{"formula": "low-cristobalite SiO2(101) (single-silanol coverage: 4.9 nm⁻²)", "case": "band of the antisymmetric C-H stretch of CH3 bonded to N (the higher in wavenumber of 2 such; 6 modes per cell) at the reacting site after the step La-O-H* + Hf(NMe2)4 → La-O-Hf(NMe2)3* + HNMe2 (earlier: LaCp3 binds at O-H and loses Cp as CpH, then H2O replaces the grafted group's Cp with OH, releasing CpH (twice)), slab model with a cell area of 1.6 nm²", "xc": "r2SCAN+rVV10", "remark": "such values missed their lab check in r2SCAN+rVV10; other bonds also changed, which the equation doesn't show; the product may have lower forms", "lowest harmonic frequency in the band [cm⁻¹]": 3001, "harmonic vibrational frequency of the band's highest mode [cm⁻¹]": 3088, "harmonic frequency ω seen with the IR field perpendicular to the surface plane [cm⁻¹]": 3039, "harmonic frequency for in-plane polarization [cm⁻¹]": 3034}